Formula & Space group & System & Theory & Remark & Result \\
\hline
Ca$_2$SeH$_2$ & P$\bar{3}$m1 & - & PBEsol & - & volume 18.0 Å³ per atom \\
Ga2AlN2As & P3m1 & at 2 GPa & PET-MAD-S 1.6 (machine-learned potential) & without LO-TO splitting & highest zone-center phonon 729 cm⁻¹ \\
RuRh$_2$Al$_4$ & Cmmm & - & r2SCAN & - & electron-phonon coupling constant λ 0.317; electrons' mean free path at 300 K 11.02 nm \\
BeHgMg$_2$Te$_4$ & R3m & - & sX-LDA & - & theoretical band gap 1.38 eV \\
rock-salt titanium(IV) carbide & Fm$\bar{3}$m & - & LDA & without LO-TO splitting & highest zone-center phonon 554 cm⁻¹ \\
Nb$_3$WO$_8$ & R3m & - & r²SCAN+D3(BJ) & - & density of states within about 0.4 eV of the Fermi level 0.532 states/eV per atom; highest zone-centre vibration of the computed cell 730.2 cm⁻¹ \\
KNaCa$_2$Br$_6$ & R3 & - & HSE06 & - & density 3.053 g/cm³; mean distance to the nearest neighbour 2.939 Å; lattice constant a 7.648 Å; lattice constant c 20.02 Å; mean distance from the Ca site to its 6 nearest neighbours 2.914 Å \\
AgCuCo2O4 & P-6m2 & - & PBEsol & - & hole mass (harmonic mean over directions) 3.722 m_e; shear modulus (Hill average) 62.65 GPa; Young's modulus (Hill average) 169.7 GPa; elastic constant C11 300.9 GPa; elastic constant C12 106.9 GPa \\